Computed values

crystal & space group & case & functional & largest on-site spin moment [μ_B] & experiment \\
\hline
quadruple perovskite CaCu3Mn4O12 & - & - & r2SCAN+rVV10 & 2.691 & - \\
cubic CoNbO6Sr2 & Fm-3m, No. 225 & neutral strontium vacancy defect (Vac(Sr)), supercell of 40 atoms & mBEEF & 3.128 & - \\
monoclinic As2Nb & C2/m, No. 12 & substitutional chromium impurity at the niobium site (Cr(Nb)), 16.7% Cr-doped & TM & 1.657 & - \\
trigonal NbS6SnV & P3m1, No. 156 & - & HSE06+D3(BJ) & 1.194 & - \\
NpN & Fm-3m & - & HSE06 & 2.858 & ordered moment = 1.4 μB (for Np) \\
cubic Br6Cs2U (111) & Fm-3m, No. 225 & film 12.7 angstroms in thickness & rMS-RPBEl & 2.058 & - \\
La3Cu2BiO8 & P4mm & - & LDA & 0.000 & - \\
orthorhombic ClErO3Se (010) & Pnma, No. 62 & film 3.5 angstroms in thickness & HSEsol & 2.947 & - \\